Simulation summary

Calculations on neutral Ga on the Sc site in Sc-V-Ga compound ScV2Ga4 in I4/mmm (28-atom supercell, elemental reference states) with PBEsol yield a defect formation energy of 2.9 eV.
Calculations on the Ru-Sn-Pb compound RuSnPb in Ima2 with HSE06 yield a compression modulus of 120 GPa.
With HSE06, we obtain for VIr3 in Pm-3m an electronic DOS in a window of about ±0.4 eV centered on the Fermi energy of 0.356 states/eV per atom.
Calculations on a neutral B interstitial in Ba3Sr3AgZn2 in P31m (27-atom cell) with r2SCAN yield a maximum host-atom displacement of 1.775 angstrom.
With rVV10, we obtain for a sheet of TlAu3O6 in C2/m (1 layer) an energy of cleavage of 0.6 J/m².
Calculations on the (100) face of silver cadmium gallium oxide (AgCd2GaO4) in I-42m (7.7 Å thick film) with r²SCAN+D3(BJ) (remark: doubtful: it includes the strain energy of another functional's geometry) yield an E_surf of 1.4 J/m².
Calculations on a Mo atom occupying a vanadium lattice site in V-Ru-Rh-Zn compound VRuRhZn in F-43m (1 of 8 replaced) with r2SCAN yield an electronic DOS in a window of about ±0.4 eV centered on the Fermi energy of 0.694 states/eV per atom.
With HSE06, we obtain for FeCo5 in P-62m (remark: doubtful: it includes the strain energy of another functional's geometry) a heat of formation of 0.1 eV atom⁻¹.
Calculations on Au8Zn2Sn in C2/m with r²SCAN+SOC (remark: doubtful: it includes the strain energy of another functional's geometry) yield a heat of formation of -0.1 eV atom⁻¹.
Calculations on an As atom occupying a Sb lattice site (site 1 of 2) in scandium tin antimonide (Sc8SnSb5) in I-4 (1 of 10 replaced) with HISS yield an electronic DOS in a window of about ±0.4 eV centered on the Fermi energy of 0.790 states/eV per atom.
Calculations on the La-Ir-Cu compound La2Ir2Cu in Immm with PET-MAD-S 1.6 (machine-learned potential) yield a compression modulus of 98 GPa.
Calculations on a Te atom occupying an I lattice site (next to 5 Na and 1 Tl) in sodium thallium iodide (Na3TlI4) in Cmmm (12.5% Te-doped) with HSE06 yield a calculated width of the largest electronic gap close to EF of 2.298 eV, a calculated energy of the lowest unoccupied state relative to the highest occupied state of 0.797 eV, a total spin magnetic moment of the cell of 1 μB and a largest local magnetic moment (spin contribution) of 0.420 μB.
With HSE06, we obtain for the (101) face of V-Mo-Ir compound V4MoIr5 in P4/mmm (8.1 Å thick film) an electronic DOS in a window of about ±0.2 eV centered on the Fermi energy of 0.610 states/eV per atom.
With r²SCAN+SOC, we obtain for a neutral Al vacancy (site 2 of 2) in CaAg6Al6 in C2/m (26-atom cell) an electronic DOS in a window of about ±0.4 eV centered on the Fermi energy of 0.293 states/eV per atom.
Calculations on ZrNb2C3 in Immm with HSE12s+SOC yield an electronic DOS in a window of about ±0.2 eV centered on the Fermi energy of 0.262 states/eV per atom.
Calculations on the tristrontium dibismuthide (11-20) surface in P-3m1 (14.1 Å thick film) with HSE06 yield a calculated band gap Eg of 0.5 eV.
With r2SCAN, we obtain for the V-Rh compound V3Rh2 in Fmmm a cell parameter a of 4.169 angstrom, a unit-cell parameter b of 4.175 angstrom, a length of lattice vector c of 15.57 angstrom, a mass density of 8.791 g/cm³, an avg. NN distance rNN of 2.522 angstrom and an average nearest-neighbor distance around Rh (CN = 4) of 2.513 angstrom.
Calculations on the (110) surface of InSnI3 in C2/m (8.6 Å film) with LDA yield a conduction band minimum below the vacuum level of 3.7 eV.
With MS-B86bl, we obtain for the (11-20) face of Zr-Sn compound Zr2Sn in P63/mmc (10.0 Å thick film) (remark: doubtful) an electronic DOS in a window of about ±0.2 eV centered on the Fermi energy of 0.725 states/eV per atom.
With r2SCAN, we obtain for Ru substituting for Ir in NaBaIrH6 in F-43m (1 in 4) (remark: doubtful: the run may have ended in a false, metastable or unconverged electronic or spin state) a calculated energy of the lowest unoccupied state relative to the highest occupied state of 0.000 eV.
Calculations on the (110) face of lanthanum gold silicide (La3Au2Si4) in C2/m (7.9 Å thick film) with PBEsol yield an electronic DOS in a window of about ±0.2 eV centered on the Fermi energy of 0.430 states/eV per atom.
Calculations on thallium aluminum selenide (TlAlSe2) in I4/mcm with HSE06 yield a heat of formation of -0.9 eV atom⁻¹.
Calculations on a neutral In vacancy (4-fold site) in indium gallium sulfide (In3Ga3S8) in Imm2 (28-atom supercell, elemental reference states) with r²SCAN+SOC (remark: doubtful: it includes the strain energy of another functional's geometry) yield a defect formation energy of -0.6 eV.
Calculations on the (010) face of rubidium calcium tin selenide (Rb2CaSn2Se4) in C2/m (8.3 Å thick film) with PBEsol yield an E_surf of 0.3 J/m².
Calculations on a neutral vanadium vacancy (site 1 of 2) in vanadium tungsten nitride (V2W3N5) in Cm (30-atom supercell, elemental reference states) with r2SCAN yield a defect formation energy of 0.5 eV.
With HSE06, we obtain for the (100) face of barium rhodium germanide (BaRhGe3) in I4mm (11.3 Å thick film) (remark: doubtful: it includes the strain energy of another functional's geometry) an E_surf of 0.8 J/m².
Calculations on Cs3KTa3BiO12 in R-3m with MACE-MPA-0 (machine-learned potential) yield a cell volume per atom of 15 Å³/atom.
Calculations on titanium molybdenum nickel silicide (TiMoNi4Si9) in Cm with r2SCAN yield an electronic DOS in a window of about ±0.4 eV centered on the Fermi energy of 0.366 states/eV per atom.
Calculations on the (100) face of yttrium silver sulfide (YAgS2) in C2 (6.6 Å thick film) with LDA (remark: doubtful: it includes the strain energy of another functional's geometry) yield an E_surf of 0.6 J/m².
Calculations on the (100) surface of Ti3Ru4Al in I4/mmm (6.4 Å film) with r²SCAN+D3(BJ)-ATM yield an E_surf of 3.0 J/m².
Calculations on RbKSc2As2O in I4mm with SevenNet-l3i5 (machine-learned potential) (remark: without LO-TO splitting) yield a highest optical phonon frequency at Γ of 309 1/cm.
With r2SCAN, we obtain for the (10-11) face of Ta-Rh compound Ta7Rh6 in R-3m (4.4 Å thick film) an E_surf of 2.8 J/m².